| crystal | space group | system | theory | remark | result |
|---|---|---|---|---|---|
| Ti₂ZnSn intermetallic | P4/mmm | - | DFT-PBEsol | - | D(E) averaged from about 0.2 eV below to about 0.2 eV above E_F 0.771 states/eV per atom; average band velocity magnitude at E_F 3.577 10⁵ m/s; isotropic shear modulus μ (Hill approximation) 67.89 GPa; Young's modulus E in the Hill approximation 171.4 GPa; elastic stiffness constant C11 175.3 GPa; elastic stiffness constant C12 87.47 GPa |
| molybdenum palladium silicide Mo₂PdSi₃ | Amm2 | - | DFT-PBEsol | - | D(E) averaged from about 0.2 eV below to about 0.2 eV above E_F 0.760 states/eV per atom |
| barium iridium rhodium oxide BaIrRhO₆ | P312 | +1% [0001] uniaxial strain | LAK | - | D(E) averaged from about 0.2 eV below to about 0.2 eV above E_F 0.375 states/eV per atom |
| Sr₂PdSn₃ intermetallic | Cm | - | DFT-PBEsol | - | D(E) averaged from about 0.2 eV below to about 0.2 eV above E_F 0.387 states/eV per atom; isotropic shear modulus μ (Hill approximation) 27.46 GPa; Young's modulus E in the Hill approximation 70.21 GPa; Drude ħω_p (rms average over x, y and z) 2.666 eV; direction-averaged resistivity scaling figure of merit (ρ_0λ) 36.96 10⁻¹⁶ Ω m²; VRH Poisson's ratio 0.278 |
| Ti₂RhNi intermetallic | P4/mmm | in the Sc₂RhNi lattice | MS-PBEl | - | D(E) averaged from about 0.2 eV below to about 0.2 eV above E_F 1.474 states/eV per atom; average band velocity magnitude at E_F 2.507 10⁵ m/s |
| Ti₂VAl₂ intermetallic | Amm2 | - | DFT-PBEsol | - | D(E) averaged from about 0.2 eV below to about 0.2 eV above E_F 0.909 states/eV per atom; Drude ħω_p (rms average over x, y and z) 3.194 eV; direction-averaged resistivity scaling figure of merit (ρ_0λ) 13.19 10⁻¹⁶ Ω m² |
| zirconium titanium telluride ZrTiTe₄ | P2/m | - | r2SCAN+D3(BJ) | doubtful | D(E) averaged from about 0.2 eV below to about 0.2 eV above E_F 0.304 states/eV per atom |
| Mg3RhCu2 | P-3m1 | - | DFT-r2SCAN | - | D(E) averaged from about 0.2 eV below to about 0.2 eV above E_F 0.373 states/eV per atom; Drude ħω_p (rms average over x, y and z) 6.813 eV; intraband plasma frequency ω_p (E ∥ ab) 6.750 eV; Drude plasma frequency for light polarized along c 6.939 eV; direction-averaged resistivity scaling figure of merit (ρ_0λ) 9.122 10⁻¹⁶ Ω m²; ρ_0λ within the basal plane 9.249 10⁻¹⁶ Ω m² |
| Ag2HOCl | P4mm | - | rVV10 | - | D(E) averaged from about 0.2 eV below to about 0.2 eV above E_F 0.092 states/eV per atom; isotropic shear modulus μ (Hill approximation) 3.80 GPa; Young's modulus E in the Hill approximation 11.08 GPa; elastic stiffness constant C11 71.39 GPa; elastic stiffness constant C12 65.95 GPa; elastic stiffness constant C13 35.58 GPa |
| Nb₄C₃N | P4/mmm | in the Hf₄C₃N lattice | DFT-HSE06 | - | D(E) averaged from about 0.2 eV below to about 0.2 eV above E_F 0.377 states/eV per atom |
| ScMo5 | Cmmm | - | DFT-HSE06 | - | D(E) averaged from about 0.2 eV below to about 0.2 eV above E_F 0.433 states/eV per atom; isotropic shear modulus μ (Hill approximation) 105.9 GPa; Young's modulus E in the Hill approximation 274.3 GPa; VRH Poisson's ratio 0.295; longitudinal sound velocity v_l (polycrystalline) 6.340 km s⁻¹; S-wave velocity of the polycrystalline material 3.417 km s⁻¹ |
| Pt₃Ga intermetallic | Pm3̄m | in the Pt₃Pb lattice | DFT-PBEsol | - | D(E) averaged from about 0.2 eV below to about 0.2 eV above E_F 0.797 states/eV per atom; average band velocity magnitude at E_F 3.088 10⁵ m/s |
| cadmium aluminum boride CdAlB₄ | Immm | in the MgAlB₄ lattice | r2SCAN+D3(BJ) | - | D(E) averaged from about 0.2 eV below to about 0.2 eV above E_F 0.121 states/eV per atom |
| Pd₂AgZn intermetallic | Fm3̄m | 4 GPa | HISS | - | D(E) averaged from about 0.2 eV below to about 0.2 eV above E_F 0.119 states/eV per atom |
| La₂NiSn₃ intermetallic | Pmm2 | - | DFT-PBEsol | - | D(E) averaged from about 0.2 eV below to about 0.2 eV above E_F 0.509 states/eV per atom; Drude ħω_p (rms average over x, y and z) 2.240 eV; direction-averaged resistivity scaling figure of merit (ρ_0λ) 35.41 10⁻¹⁶ Ω m² |
| MgY2Ir2 | Immm | at 1.5 GPa | DFT-HSE06 | - | D(E) averaged from about 0.2 eV below to about 0.2 eV above E_F 0.396 states/eV per atom |
| LaRh₂B₂O | I4/mmm | under +1.5% shear between [110] and [001] | vdW-DF3-opt1 | - | D(E) averaged from about 0.2 eV below to about 0.2 eV above E_F 0.354 states/eV per atom; strain-induced change in total energy 0.819 meV/atom; stress in shear 1.395 GPa |
| NbWCN | Pm | - | DFT-PBEsol | - | D(E) averaged from about 0.2 eV below to about 0.2 eV above E_F 0.122 states/eV per atom |
| MoGeAs | P3₂12 | - | DFT-r2SCAN | - | D(E) averaged from about 0.2 eV below to about 0.2 eV above E_F 0.658 states/eV per atom |
| PdCu₂ intermetallic | C2/m | +2.4% [100] uniaxial strain | DFT-r2SCAN | - | D(E) averaged from about 0.2 eV below to about 0.2 eV above E_F 0.328 states/eV per atom; strain-induced change in total energy 2.020 meV/atom; longitudinal stress in uniaxial tension (+) or compression (−) 2.251 GPa |
| VTaNbIr intermetallic | F4̄3m | in the TiTaNbIr lattice | optB88-vdW | - | D(E) averaged from about 0.2 eV below to about 0.2 eV above E_F 0.630 states/eV per atom |
| Zr₃In₂Al intermetallic | P4/mmm | - | AM05 | - | D(E) averaged from about 0.2 eV below to about 0.2 eV above E_F 0.769 states/eV per atom |
| LaZnCu4 | F-43m | on the lattice of LaAuCu4 | DFT-PBEsol | - | D(E) averaged from about 0.2 eV below to about 0.2 eV above E_F 0.498 states/eV per atom; Drude ħω_p (rms average over x, y and z) 4.219 eV; direction-averaged resistivity scaling figure of merit (ρ_0λ) 12.47 10⁻¹⁶ Ω m² |
| yttrium orthoferrite | R3̄c | - | DFT-PBEsol | - | D(E) averaged from about 0.2 eV below to about 0.2 eV above E_F 0.691 states/eV per atom; spin polarisation of the electronic states near the Fermi level -61.66 %; largest single-site spin moment (m_max) 2.147 Bohr magnetons |
| Ti3Pt2Ga | P4/mmm | - | optB88-vdW | - | D(E) averaged from about 0.2 eV below to about 0.2 eV above E_F 1.034 states/eV per atom |
| SrMgAuGa | R3m | - | DFT-HSE06 | - | D(E) averaged from about 0.2 eV below to about 0.2 eV above E_F 0.487 states/eV per atom |
| SrPt₂Au₃ intermetallic | P6/mmm | - | DFT-PBEsol | - | D(E) averaged from about 0.2 eV below to about 0.2 eV above E_F 0.447 states/eV per atom; isotropic shear modulus μ (Hill approximation) 49.66 GPa; Young's modulus E in the Hill approximation 132.9 GPa; elastic stiffness constant C11 178.3 GPa; elastic stiffness constant C12 96.58 GPa; elastic stiffness constant C13 114.1 GPa |
| CaFe3ZnAl | P2/m | - | optB88-vdW | - | D(E) averaged from about 0.2 eV below to about 0.2 eV above E_F 0.936 states/eV per atom; spin polarisation of the electronic states near the Fermi level -48.70 %; largest single-site spin moment (m_max) 2.100 Bohr magnetons |
| BaMg₃La₂ intermetallic | P4/mmm | -4.5% [110] uniaxial strain | DFT (LDA) | - | D(E) averaged from about 0.2 eV below to about 0.2 eV above E_F 0.906 states/eV per atom; strain-induced change in total energy 9.670 meV/atom; longitudinal stress in uniaxial tension (+) or compression (−) -2.057 GPa |
| V₅Mo₃ intermetallic | P4/mmm | - | DFT-HSE06 | - | D(E) averaged from about 0.2 eV below to about 0.2 eV above E_F 0.892 states/eV per atom |
| titanium silicide Ti₃Si | Pm3̄n | in the V₃Si lattice | PBEsol+SOC | - | D(E) averaged from about 0.2 eV below to about 0.2 eV above E_F 1.166 states/eV per atom |
| Ta₇Mo intermetallic | Cmmm | - | vdW-DF2 | - | D(E) averaged from about 0.2 eV below to about 0.2 eV above E_F 1.190 states/eV per atom |